HfZrO4 (Pc), Al on Zr's site next to N on O's site, polar orthorhombic phase, Hf and Zr in alternate (001) planes, charge -1, spin 1/2, on the O site with 1 Hf and 2 Zr at a mean 2.11 Å, about C1 symmetry, nucleus: N with 1 Al at 1.97 Å, 1 Hf at 2.22 Å and 1 Zr at 2.25 Å, part of the defect and with the most spin
functional: HSE06 hybrid DFT
principal component of A(¹⁴N) with the smallest absolute value: -15.0 MHz
¹⁴N principal hyperfine coupling constant (middle by magnitude): -15.8 MHz
A(¹⁴N) principal value (largest in magnitude): 98.3 MHz
core-polarization contribution to the ¹⁴N isotropic hyperfine coupling constant: -38.7 MHz

α-cristobalite SiO₂(101) with a single-silanol density of 4.9 nm⁻², band of the umbrella of CH3 bonded to Si (3 modes per cell) at the reacting site before the step O-SiMe3* + MoO2Cl2 → O-MoO2Cl* + SiMe3Cl (earlier: SiMe3(NMe2) binds at O-H and loses NMe2 as HNMe2), supercell cross-section 1.6 nm²
functional: DFT (PBEsol)
remark: not checked against measurements; rough, from few k-points
total in-plane IR intensity per cell (both components added): 99 km/mol

V-substituted 3C-SiC (F-43m) at a doping level of 1.5×10²¹ atoms/cm³ (3.12% of C lattice positions), neutral impurities periodically arranged on sites of 3m symmetry, undoped crystal's r2SCAN cell dimensions, no spin-orbit interaction
functional: HSE06 on r2SCAN geometries
remark: not checked against measurements; the valence band edge is ill-defined
doping-induced energy shift of the lowest VBM sublevel, majority spin: -0.332 eV
share of the majority-spin VBM spectral weight carried by the lowest split level: 63 %
doping-induced shift of the second-lowest level of the split valence band edge (majority spin): 0.500 eV
spectral weight of the second-lowest majority-spin level derived from the valence-band edge: 24 %

Hf(cyclo[CCHCHCHCH])Cp adsorbed on Si-terminated HfSi(210) (axes b < c < a)
functional: rev-vdW-DF2
d(Hf_ads–Si_surf), shortest: 2.67 Å
shortest bond from adsorbate Hf to surface Hf: 3.29 Å
d(C_ads–Hf_surf), shortest: 2.52 Å
d(H_ads–Hf_surf), shortest: 2.21 Å
d(C_ads–Si_surf), shortest: 1.92 Å
longest hafnium-carbon bond length in the adsorbate: 2.79 Å

SiClF₃(a) → SiClF₂(a) + F(a) on CoSi₂(110)-Co/Si
functional: RPBE//rev-vdW-DF2
remark: DFT didn't follow the whole path
transition-state energy referenced to the vapour-phase reactant: 1.44 eV

reaction Al(C2H5)3* → Al(C2H5)2* + C2H5* on Al-terminated RuAl(100) precovered with 1.9 chd per nm², 1.61 nm² cell, chd: 1,3-cyclohexadiene
functional: optB88-vdW//rev-vdW-DF2
remark: the same calculation in rev-vdW-DF2 missed its lab check on clean surfaces' barriers; the barrier may be too high, as the path starts above the reactants' lowest state
transition-state energy relative to the adsorbed reactant: 0.89 eV
transition-state energy referenced to the vapour-phase reactant: -0.89 eV

titanium trialuminide (Al₃Ti) (#139), unsupported 2.28-nm-thick nanosheet with (112) faces, made, D0_22 structure, 10 atomic layers thick
functional: r2SCAN meta-GGA
remark: magnetic here, unlike the bulk, perhaps spuriously; functionals differ widely on its moments
largest local magnetic moment on any atom: 0.56 μ_B
lowest signed atom-resolved magnetic moment (positive along the largest moment): -0.04 μ_B
Σμ_i over all atoms in the 40-atom cell: 0.98 μ_B

4H-carborundum, antisite Si on the C sublattice paired with an interstitial F atom, quasi-cubic (k) C site, total magnetic moment 1 μB for q = +2 and 0 μB for q = +1, metastable configuration for q = +2
functional: HSE06 hybrid DFT
remark: one charge is never the lowest (negative U); such energies were too low in their lab check
vertical emission energy for recombination of a conduction band electron with the defect in charge state +2: 2.63 eV
vertical absorption energy for exciting a valence band electron to the defect at charge +2: 0.51 eV

CdSe:Cl (wurtzite, P63mc) with Cl_Se on 6.25% of the Se sublattice, 1.1×10²¹ cm⁻³, periodically arranged neutral impurities, cell dimensions from r2SCAN+rVV10 for the undoped crystal, no spin-orbit interaction
functional: TASK on r2SCAN geometries
remark: the same calculation in HSE06 missed its lab check
calculated dopant-induced band-gap change ΔE_g between host-derived band edges: -0.134 eV

Ru (P63/mmc), B-O pair (interstitial B and interstitial O), 96-site supercell, 1.55 Å apart, sharing 3 host neighbours, B beside 6 Ru, O beside 4 Ru
functional: RPBE on rescaled r2SCAN geometries
remark: not checked against measurements; may not be converged with the cell's size
pair binding energy (positive when binding is favorable): -1.170 eV

hexagonal La2O3 (P-3m1), Al on La's site, charge -1, spin 1/2, about Cs symmetry, nucleus: La with 7 O at 2.35 to 2.70 Å, 8.62 Å from the atom with the most spin
functional: r2SCAN on HSE06 geometries
remark: the cell is far too small for this state
spin density integrated over the atom's Voronoi cell: 0.004 electrons

amorphous LaAlO3, reaction Al-O + CH3OH → Al-OCH3 + H-O of one molecule with one Al-O bond, at one 1.72 Å bond picked as typical, with the attacked Al bonded to 4 O, and the leaving O to 1 Al and 2 La at angles of 127° and 127° to the bond
functional: r2SCAN on r2SCAN+rVV10 geometries
remark: the same calculation in r2SCAN+rVV10 missed its lab check on reaction energies; a learned potential made the glass; other bonds change too; the search is unsure in glasses with a metal; the molecule splits at another bond first; the attacked bond doesn't fully break
reaction energy relative to the gas-phase molecule and the pristine glass (negative = exothermic): 2.49 eV

amorphous Ga-Zn oxide (Ga:Zn = 2:1), O atom (bonded to 3 Ga; 3.23 Å from the defect) at an O vacancy (charge 0; the missing O was bonded to 2 Ga and 1 Zn; nearest metals Ga at 1.5 Å, Ga at 1.6 Å, Zn at 3.3 Å, Ga at 3.3 Å and Ga at 3.5 Å)
functional: LAK on r2SCAN geometries
remark: such values missed their lab check; a learned potential made the glass; the sign means little, as η is near 1
C_Q(¹⁷O): -4.39 MHz

Si(110), with one H on each top Si atom, then modified (added HCl: 3.2 per nm²), recoil ejection of Cl from the surface, kick along the outward normal to the Cl atom, which has 1 Cl-Si bond to the surface and is outermost, 1.25 nm² cell at 0 K, one trajectory after a recoil of 5.304 eV, the departing fragment being the kicked atoms with any ligands that hung on them, less any that have broken away
functional: r2SCAN molecular dynamics
F_max, restoring force on the departing fragment: 2.82 eV/Å
height gained by the departing fragment at the maximum pull-back force: 3.07 Å

gallium(III) nitride (GaN), Rh-for-Ga substitution, charge 0, spin 1, about C3v symmetry, nucleus: Ga with 4 N at 1.94 to 1.95 Å, 6.39 Å from the atom with the most spin, mean of 6 alike
functional: HSE06 hybrid DFT
remark: the isotropic part lacks core polarization
Fermi contact term for ⁶⁹Ga: 2.50 MHz
⁶⁹Ga anisotropic hyperfine parameter b (A∥ = a + 2b): 0.26 MHz

Mo((CH₃)₃CN)2(N(CH₃)₂)2* → Mo((CH₃)₃CN)2(CH₃NCH₂)(N(CH₃)₂)* + H* on Mo(110) at an Si precoverage of 14.3 nm⁻², cell cross-section 1.75 nm^2
functional: RPBE//rev-vdW-DF2
transition-state energy referenced to the vapour-phase reactant: 2.59 eV

Sn(OH)F₂–OSn(OH)₃ molecule in water, unreacted, with the bond to be attacked shown as a dash
functional: ωB97M-V/SMD//B3LYP-D4
Sn–O(leaving group) Wiberg bond index: 0.75
charge of the central Sn in Knizia's intrinsic atomic orbital scheme: 2.15 e
q_IAO(leaving O): -1.01 e
energy of the highest occupied molecular orbital: -11.677 eV
LUMO energy (may be a diffuse state): -0.953 eV

Si dangling bond bonded to two O atoms and one Si atom near the interface between SiO₂ and Si(111), 1.4 Å into the amorphous SiO2 from interface 1, total charge 0, reaction: Si-H → H in one of that atom's back bonds
functional: r2SCAN meta-GGA
remark: one path at one site in one model; the same calculation in HSE06 missed its lab check
ΔE‡ (forward): 2.62 eV
E_TS − E_FS: 0.64 eV
total-energy change from initial to final state: 1.98 eV

hydroxyl-covered monoclinic ZrO₂(-111) with a bridging OH density of 4.5 × 10¹⁴ cm⁻², surface Zr atom (bonded to 6 O, and to Cl of the adsorbate; 1.5 Å below the adsorbate-free surface's top heavy atom) beside intact adsorbed AlMe2Cl, adsorbed at an areal density of 0.75/nm²
functional: HSE06 ΔSCF on r2SCAN+rVV10 geometries
remark: its lab check passed, but had no case like this; partly dissociated, with a bond stretched by over 18%; its calibration, in a metal, may not carry over; a bond of the surface opens; less sure for a transition metal in a compound
Zr 3d5/2 binding energy (referenced to the vacuum level of the adsorbate-free surface, calibrated to one measured line): 186.26 eV

β-Si₃N₄(0001) surface terminated with 6.0 NH₂ and 6.0 NH per nm², band of the antisymmetric Si-N stretch of NH bonded to two Si (2 modes per cell) at the reacting site before the step N-H* + HfBr4 → N-HfBr3* + HBr, supercell cross-section 1.5 nm²
functional: r2SCAN+rVV10
bond length averaged over the stretching bonds: 1.709 Å
Cartesian force constant of the bonded pair projected onto the bond axis: 20.4 eV/Å²

one adsorbed Sb atom on an W(100) substrate
functional: transition-state theory on r2SCAN+rVV10
remark: this method missed its lab check on barriers; the slab's magnetism may be an artefact
surface-diffusion hop rate per path, lowest-barrier direction, 25 °C: 2.5e-09 s⁻¹
surface-diffusion hop rate per path, lowest-barrier direction, 100 °C: 4.6e-05 s⁻¹
surface-diffusion hop rate per path, lowest-barrier direction, 250 °C: 3.3 s⁻¹
surface-diffusion hop rate per path, lowest-barrier direction, 400 °C: 1600 s⁻¹

aluminium nitride (AlN), Ca-for-Al substitution paired with a Mg-for-Al substitution, charge -1, spin 1/2, about Cs symmetry, nucleus: Al with 4 N at 1.87 to 1.90 Å, 4.5 Å from the atom with the most spin, mean of 2 alike
functional: HSE06 hybrid DFT
²⁷Al quadrupolar coupling constant: 2.36 MHz
asymmetry parameter η: 0.88
spin density integrated over the atom's Voronoi cell: 0.004 electrons
integrated p spin density inside the atomic PAW sphere: 0.003 electrons
d-projected spin magnetization within the atom's PAW sphere: 0.001 electrons

a-InGaZnO (In:Ga:Zn = 1:2:1), O atom (bonded to 3 Ga; 3.22 Å from the defect) at interstitial H (charge -1; as H on metal; nearest metals Ga at 1.6 Å, Ga at 2.7 Å, Ga at 2.9 Å, Zn at 3.2 Å and Zn at 3.4 Å)
functional: r2SCAN meta-GGA
remark: such values missed their lab check; a learned potential made the glass; usually not the lowest form at this charge
C_Q(¹⁷O): 5.84 MHz
electric field gradient asymmetry parameter: 0.61

hydroxylated α-Al₂O₃(0001) surface bearing 15.3 bridging OH per nm², reaction O-SiH2(NHtBu)* + H2O → O-SiH2(OH)* + tBuNH2 (co-reactant's ligand exchange; following O-H* + SiH2(NHtBu)2 → O-SiH2(NHtBu)* + tBuNH2; the grafted Si is bonded to one O of the surface), slab area 1.37 nm² per cell
functional: rev-vdW-DF2//r2SCAN+rVV10
remark: r2SCAN+rVV10 missed its lab check on barriers
E_act (adsorbed reactants → TS): 0.96 eV
transition state energy E_TS referenced to the non-interacting reactants: 0.34 eV
reverse barrier from an intermediate: 1.20 eV

fluorinated ZnO(10-10) surface of wurtzite, 11.9 F per nm², F atom (bonded to Zn of the surface) of reacted ClF3 (split into ClF2 (on O and Zn) and F (on Zn)), adsorbed at an areal density of 0.75/nm²
functional: PBEsol ΔSCF on r2SCAN+rVV10 geometries
remark: its lab check passed, but had no case like this; the surface is metastable, as it has a lower form; other products may be lower
F 1s binding energy (referenced to the vacuum level of the adsorbate-free surface, calibrated to one measured line): 690.15 eV

lithium metatantalate (LiTaO₃) (#161), LiNbO₃-type phase, biaxial tension in (0001), ε_xx = ε_yy, σ_zz = 0, z normal to the plane
functional: r2SCAN meta-GGA
remark: the structure may change to another form before the highest stress; past the first instability in r2SCAN
in-plane Cauchy stress (σ_1 + σ_2)/2 under 14.5% biaxial strain: 18.8 GPa
in-plane Cauchy stress (σ_1 + σ_2)/2 under 15% biaxial strain: 19.8 GPa
in-plane Cauchy stress (σ_1 + σ_2)/2 under 16% biaxial strain: 21.5 GPa
in-plane Cauchy stress (σ_1 + σ_2)/2 under 18% biaxial strain: 24.4 GPa
in-plane Cauchy stress (σ_1 + σ_2)/2 under 20% biaxial strain: 26.3 GPa
in-plane Cauchy stress (σ_1 + σ_2)/2 under 22% biaxial strain: 26.8 GPa

cubic scandium(III) oxide, Al-for-Sc substitution paired with a F-for-O substitution, charge -1, on the Sc site with 6 O at 2.12 Å, atom: F with 1 Al at 1.94 Å, 3 Sc at 2.19 to 2.32 Å and 1 O at 2.49 Å, part of the defect
functional: r2SCAN ΔSCF
remark: such values missed their lab check, which had only other elements
F 1s BE shift referenced to the fluorine-on-oxygen defect with charge +1: -0.75 eV
F 1s BE shift due to initial-state effects, relative to the F-on-O defect at q = +1: -0.61 eV
F 1s XPS shift due to final-state effects (referenced to fluorine substituting for oxygen in the +1 charge state): -0.14 eV

aqueous conversion of [Mn(C4H5O6)(H2O)4]⁺ (octahedral, sextet, ligand bound by 1 alcohol OH and 1 carboxyl O, protonated at alcohol O, carboxyl O and coordinated alcohol O) to [Mn(C4H5O6)(H2O)5]⁺ (octahedral, sextet, ligand bound by 1 carboxyl O, protonated at alcohol O ×2 and carboxyl O), balanced by liquid water; ligand, in any protonation state: L-tartrate
functional: LC-ωPBE-D3(BJ)/SMD//B3LYP-D4 with no outer waters
remark: not checked against measurements
standard free energy change ΔG° at 25 °C: 5.0 kJ/mol

cassiterite (stannic oxide), Mo-for-Sn substitution, net spin moment: 1 μB for charge +1, 2 μB for charge 0
functional: r2SCAN meta-GGA
remark: one charge would lose its carrier to a band; such barriers missed their lab check, and real ones can be far lower
height of the crossing point above the initial-state minimum in the configuration coordinate diagram, electron capture at q = +1: 0.32 eV
hole capture barrier E_b (classical, CCD, initial charge state q = 0): 0.54 eV

polar orthorhombic (Pca21) Hf₀.₅Zr₀.₅O₂ with Ga on 3.12% of the cation sites and P on 3.12% of the cation sites, stress-free, single Hf₁₅Zr₁₅GaPO₆₄ special quasirandom structure, lowest-barrier path found without constraints for polarization reversal in 32 formula units
functional: HSE06 on r2SCAN+rVV10 geometries
calculated bandgap energy (at the transition state): 5.4 eV

NbN (P-6m2), Sn on N's site
functional: optB86b-vdW on r2SCAN geometries
remark: not checked against measurements
solution energy of Sn relative to bulk Sn and N₂: 11.12 eV

gaseous V(SH)2, name: bis(sulfanyl)vanadium
functional: binary-encounter-Bethe (BEB) theory on G0W0 levels//ωB97X-D3(BJ)
remark: not checked against measurements
total electron ionization (EI) cross-section maximum: 12.9 Å²
electron energy at the peak of the ionisation cross section: 64 eV